Formula, Space group, Case, Theory, Remark, Result
SrCuPuS3, Cmcm, -, r2SCAN meta-GGA, -, atomic volume 23 A^3/atom
RbTl2NbBr8, P2/m, -, r2SCAN+rVV10, -, average Bader volume per Rb atom 30.0 Å3; average Bader volume per Tl atom 31.8 Å3; average Bader volume per Nb atom 12.3 Å3; average Bader volume per Br atom 38.1 Å3
Ca2Pt3Si, R-3m, -, r2SCAN meta-GGA, -, density of states at the Fermi energy 0.44 per eV per atom
GdIrSi3, I4mm, -, r2SCAN meta-GGA, -, Gd 5d PDOS per atom integrated over occupied states 2.2; normalized first moment of the occupied Gd 5d projected density of states about EF -3.53 eV; Gd 4f PDOS per atom integrated over occupied states 7.1; normalized first moment of the occupied Gd 4f projected density of states about EF -5.54 eV; Ir 5d PDOS per atom integrated over occupied states 8.1; normalized first moment of the occupied Ir 5d projected density of states about EF -4.06 eV
MnAl5, P6322, -, r2SCAN meta-GGA, -, calculated energy gap 0.0 eV
Sr2RhIrN2, Pmmm, -, r2SCAN meta-GGA, -, worst-axis ρ0λ 128 ×10⁻¹⁶ Ω m²
HfTeS, C2/m, -, r2SCAN+rVV10, -, formation enthalpy -1.4 eV/atom
Sr3NiAs2, Pnma, -, r2SCAN+rVV10, -, average Bader charge of Sr 1.32 e; average Bader charge of Ni -0.50 e; average Bader charge of As -1.73 e
Ba8Sr2Zn, Immm, -, r2SCAN meta-GGA, -, site-resolved magnetic moment (Sr) 0.05 μB; site-resolved magnetic moment (Zn) 0.10 μB
Li3LaU2Se6, C2/m, -, r2SCAN meta-GGA, -, ΔE_hull 29 meV atom⁻¹; energy of cohesion 4.60 eV/atom; D_calc 6.10 g/cm^3; formation energy E_f calculated with spin–orbit coupling (SOC) -1.688 eV/atom
Ca2Rh2Ga3Sn, Cm, -, r2SCAN meta-GGA, -, orbital-resolved DOS at EF for Ca 3d (eV⁻¹ per Ca atom) 0.30; orbital-resolved DOS at EF for Rh 4d (eV⁻¹ per Rh atom) 0.47; orbital-resolved DOS at EF for Ga 4s (eV⁻¹ per Ga atom) 0.052; orbital-resolved DOS at EF for Ga 4p (eV⁻¹ per Ga atom) 0.43; orbital-resolved DOS at EF for Sn 5s (eV⁻¹ per Sn atom) 0.049; orbital-resolved DOS at EF for Sn 5p (eV⁻¹ per Sn atom) 0.42
ZrFeCoSi2, I-4m2, -, r2SCAN meta-GGA, "metallic, and in good metals electrons carry most of the heat", "Pugh's ratio B/G 1.67; longitudinal sound velocity vL 7.41 km s⁻¹; sound velocity vT (shear mode) 4.28 km s⁻¹; mean acoustic wave velocity 4.75 km s⁻¹; Debye temperature 595 K; κph,min 1.6 W/mK"
YZrF7, P21, -, r2SCAN meta-GGA, -, modulus of elasticity in shear 31.5 GPa; modulus of elasticity in tension 78.6 GPa; Poisson ratio (ν) 0.25; D_calc 3.73 g/cm^3; bulk modulus −V(∂P/∂V) 49.3 GPa; AU 3.2
ScNb5C6, C2/m, -, r2SCAN meta-GGA, -, ħω_p 5.15 eV; root-mean-square Fermi velocity 6.29 ×10⁵ m/s; resistivity–mean free path product (ρλ) 12.3 ×10⁻¹⁶ Ω m²; lowest plasma frequency ωp 4.74 eV; highest plasma frequency ωp in any direction 5.75 eV; resistivity × MFP along the best axis 9.92 ×10⁻¹⁶ Ω m²
Zr3NiSi3, C2/m, -, r2SCAN meta-GGA, -, B0 159 GPa
Cu2TiSe3, P21/m, -, r2SCAN+rVV10, -, calculated energy gap 0.3 eV
LaMgCu2, Pmmn, -, r2SCAN meta-GGA, -, R(450 nm) 47 %; R(550 nm) 58 %; R(633 nm) 57 %; R(650 nm) 58 %
SrNi6Ge4, P-6m2, -, r2SCAN meta-GGA, -, formation enthalpy -0.3 eV/atom
AuO, P21/c, -, r2SCAN+SOC, -, spin-orbit-induced spin splitting in the valence band 0.00 meV; linear-in-k valence-band spin-splitting parameter 0.00 eV Å; magnitude of the conduction-band spin splitting 0.00 meV; spin-splitting strength α in the conduction band 0.00 eV Å
Mg2AuInSe4, I-42m, -, r2SCAN+rVV10, -, valence-band hole effective mass within the ab plane 0.87 m_0; mh* along c 1.7 m_0
Tl2AgCo3F12, R-3m, -, r2SCAN+U, -, VBM offset between the two spin channels 0.04 eV; opposite-spin conduction band edge above the CBM 0.15 eV
Rb2Pd3S4, Fmmm, -, r2SCAN meta-GGA, -, modulus of elasticity in shear 10.7 GPa; modulus of elasticity in tension 28.2 GPa; Poisson ratio (ν) 0.32; D_calc 4.56 g/cm^3; bulk modulus −V(∂P/∂V) 23.0 GPa; AU 0.91
LaPdAl3, Pnma, -, r2SCAN meta-GGA, -, avg. Im ε_inter for λ from 800 to 2500 nm 33
RbNaAgH3, P21/m, -, r2SCAN+SOC, -, spin-orbit-induced spin splitting in the valence band 0.00 meV; linear-in-k valence-band spin-splitting parameter 0.00 eV Å; magnitude of the conduction-band spin splitting 0.00 meV; spin-splitting strength α in the conduction band 0.00 eV Å
ordered ScMg0.75Zn0.25, P4/mmm, -, r2SCAN meta-GGA, -, atomic volume 22 A^3/atom
C28H28N2O8, P-1, -, r2SCAN+rVV10, -, N 2p PDOS per atom integrated over occupied states 3.5; centroid of the occupied N 2p PDOS (E_VBM = 0) -3.34 eV
SrPt6B2, P6/mmm, -, r2SCAN meta-GGA, -, average Bader volume per Sr atom 16.6 Å3; average Bader volume per Pt atom 20.5 Å3; average Bader volume per B atom 5.9 Å3
NbWRhIr, I-4m2, -, r2SCAN meta-GGA, -, density of states at the Fermi level with spin-orbit coupling 0.67 per eV per atom; E_coh with spin-orbit coupling 6.77 eV/atom
type-II clathrate elemental silicon, -, -, r2SCAN meta-GGA, -, ΔE(VB1–VB2) 0.02 eV
Y5SnS4, I4/m, 119Sn Mössbauer effect, r2SCAN meta-GGA, -, isomer shift (IS) at the Sn site relative to CaSnO3 or SnO2 1.92 mm/s; nuclear quadrupole splitting of Sn -0.12 mm/s; Vzz at the Sn nucleus 1.41 ×10²¹ V/m²; Sn-site field-gradient asymmetry parameter 0.00
Rb2ThRe2N6, C2/m, -, r2SCAN meta-GGA, -, electron effective mass along the b axis 0.59 m_0; me* at 4° from c 0.67 m_0; effective mass of electrons at an angle of 4° to the normal of the (100) plane 2.6 m_0
CoNiIr4, Cmc21, -, r2SCAN meta-GGA, -, average Bader volume per Co atom 9.6 Å3; average Bader volume per Ni atom 9.9 Å3; average Bader volume per Ir atom 14.9 Å3